| compound | symmetry | case | theory | result |
|---|---|---|---|---|
| Sn8Si7C | R3m | - | GFN1-xTB (tight binding) | V/N 25.1 Å^3/atom |
| monoclinic AsGa₄In₃P₆ | Cm | under biaxial strain of -2.25% in the (100) plane, other dimensions fixed | PBEsol | calculated E_gap 1.12 eV |
| triclinic AuF₅Mg | P1̄ | - | PET-MAD-S 1.6 (machine-learned potential) | formation enthalpy -2.31 eV/atom |
| triclinic As₂In₇N₃Sb₂ | P1 | - | TASK | reflectance R at λ = 589 nm 34.58 %; n at 589 nm 3.586; imaginary part of the refractive index at 589 nm 0.946; n at 193 nm 1.661; imaginary part of the refractive index at 193 nm 2.005 |